Computed values

| Crystal | Symmetry | Functional | Energy of formation [eV/atom] |
|---|---|---|---|
| AuIn2Ni3 | P6/mmm | GGA-PBEsol | -0.04 |